When Al1 As1 S1 Si1 in P3m1, trigonal (+1% isotropic strain within the (0001) plane) is calculated with RS-DDH, the computed smallest direct gap is 2.591 eV and the median energy of the optical transitions is 5.611 eV. When Al7 As6 Ga1 P2 in Pm, monoclinic is calculated with evGW0@PBEsol, the computed smallest direct gap is 2.039 eV. When Rb2TeO2F4 in I4/m (-2.25% uniaxial strain along [100]) is calculated with GW (G₀W₀@r²SCAN), the computed band gap is 7.48 eV. When K1 La1 O6 Sn2 in I-42m, tetragonal is calculated with HSE06@PBE, the computed band gap is 3.35 eV. We ran PBEsol on Cd2Hg2S3Se in Pm and found that its lowest optical phonon at the zone centre (negative if imaginary) is 24.08 cm⁻¹. When La4 O1 Pb2 in I4/mmm, tetragonal is calculated with HSE06 (remark: doubtful: the average over energy may be far from the value at the Fermi level itself, and can even change the other way), the density of states within about 0.2 eV of the Fermi level is 0.824 states/eV per atom. When Se1 Te2 in P63mc, hexagonal (+3% uniaxial deformation along [0001], cell otherwise fixed) is calculated with TASK (remark: doubtful), the hole mass (harmonic mean over directions) is 0.538 m_e. We ran PET-OMAD-S (machine-learned potential) on La4 Pt1 Se3 in Cmmm, orthorhombic (uniaxial [010] strain of +0.5%) and found that its energy relative to the unstrained cell is 0.184 meV/atom and its uniaxial stress, positive in tension is 0.437 GPa. We ran TASK on NbTiMoCo in P4mm and found that its computed band gap is 0.00 eV. We ran mBEEF on Ge3 S1 Se2 Sn1 Te1 in Amm2, orthorhombic (remark: doubtful: the cells may differ in a second way, such as a distortion that only some of them made, so their differences needn't come from the stated change) and found that its computed band gap is 0.00 eV. When Bi2Sn3Sb6 in R3m (at 1 GPa) is calculated with vdW-DF3-opt1, the density of states within about 0.4 eV of the Fermi level is 0.399 states/eV per atom. We ran r2SCAN on Na2 Ni1 O4 Pb1 in P2/m, monoclinic and found that its net moment is 0.25 μB/atom. We ran r2SCAN on Sc1 Se1 Y1 in P4/nmm, tetragonal and found that its computed band gap is 0.00 eV. When Co3 Si5 Ta1 in Imm2, orthorhombic is calculated with MACE-MPA-0 (machine-learned potential), the volume is 13.9 Å³/atom. We ran PET-OMat-S (machine-learned potential) on Al1 Ca2 Cu3 Ga4 in P-4m2, tetragonal and found that its elastic constant C44 is 32.43 GPa, its Poisson's ratio (Hill average) is 0.330, its longitudinal speed of sound in a polycrystal is 4.388 km/s, its transverse speed of sound in a polycrystal is 2.212 km/s and its elastic Debye temperature is 280.0 K. We ran HSE06 on HgInAsSe in R3m (+3.38% shear strain between [1-100] and [11-20]) and found that its computed band gap is 0.15 eV.